DFT results

DFT-r2SCAN predicts that La3CuBeS6 (P63) has a crystal density of 4.10 g/cm^3, a formation energy ΔE<sub>cp</sub> relative to the most competing phases of 96 meV per atom and a cohesive energy E<sub>c</sub> of 5.27 eV atom⁻¹.
DFT-r2SCAN predicts that Tl<sub>2</sub>Pb<sub>5</sub>Bi<sub>2</sub>Te<sub>10</sub> (R-3m) has a crystal density of 7.89 g/cm^3, a formation energy ΔE<sub>cp</sub> relative to the most competing phases of 49 meV per atom, a cohesive energy E<sub>c</sub> of 2.76 eV atom⁻¹ and a density of states at the Fermi level of 0.56 per eV per atom.
DFT-r2SCAN gives CaNd2Pd2 (R-3) a crystal density of 6.85 g/cm^3, a formation energy ΔE<sub>cp</sub> relative to the most competing phases of 14 meV per atom and a density of states at the Fermi level of 0.76 per eV per atom.
DFT-r2SCAN predicts that Ba(BrO3)Br (Pnma) has a crystal density of 4.64 g/cm^3, a formation energy ΔE<sub>cp</sub> relative to the most competing phases of 71 meV per atom and a cohesive energy E<sub>c</sub> of 3.42 eV atom⁻¹.
r2SCAN+rVV10 gives Cs2Ba6Pd (P-3m1) a crystal density of 3.39 g/cm^3, a formation energy ΔE<sub>cp</sub> relative to the most competing phases of 39 meV per atom, a cohesive energy E<sub>c</sub> of 2.26 eV atom⁻¹ and a density of states at the Fermi level of 0.63 per eV per atom.
r2SCAN+rVV10 predicts that ThSnF<sub>6</sub> (P2<sub>1</sub>) has a crystal density of 6.89 g/cm^3, a formation energy ΔE<sub>cp</sub> relative to the most competing phases of -6 meV per atom and a cohesive energy E<sub>c</sub> of 5.59 eV atom⁻¹.
r2SCAN+rVV10 predicts that LuRhPo (F-43m) has a crystal density of 11.64 g/cm^3, a formation energy ΔE<sub>cp</sub> relative to the most competing phases of -18 meV per atom, a cohesive energy E<sub>c</sub> of 5.23 eV atom⁻¹ and a density of states at the Fermi level of 0.05 per eV per atom.
DFT-r2SCAN gives Si4BC4P (P3m1) a crystal density of 3.14 g/cm^3 and a cohesive energy E<sub>c</sub> of 6.15 eV atom⁻¹.